Simulation summary

h-boron nitride, complex of beryllium replacing boron and beryllium replacing boron, at the measured lattice, charge -1, spin 1/2, about C2 symmetry, nucleus: B with 3 N at 1.41 to 1.47 Å, 3.86 Å from the atom with the most spin, mean of 2 alike | HSE06 hybrid DFT | quadrupole coupling eQVzz/h of ¹¹B 3.69 MHz | field-gradient asymmetry η 0.22 | net spin on the atom (in its Voronoi cell) 0.003 electrons | net s spin on the atom (in its PAW sphere) 0.001 electrons | net p spin on the atom (in its PAW sphere) 0.002 electrons